Calculated properties

According to r2SCAN, MgB2C2 (No. 64) has a computed E_g of 1.3 eV.
According to r²SCAN+rVV10, Mn6As2Se3 (R3m) has a computed E_g of 0.4 eV.
According to HSE06+D3, yttrium iodide (No. 148) has a computed E_g of 3.5 eV.
At the HSEsol level, ordered Sr0.5Ca0.5PSe3 (No. 146) shows a computed E_g of 3.4 eV.
According to r2SCAN, ScFe4Si2 (No. 58) (no spin) has a computed E_g of 0.0 eV.
According to r2SCAN, RbFe4Ni3As2 (No. 166) has a computed E_g of 0.0 eV.
At the HSE06 level, Sr4O2TeSe (P4mm) shows a computed E_g of 3.0 eV.
According to r2SCAN, PdCrO4 (Cmmm) has a computed E_g of 0.2 eV.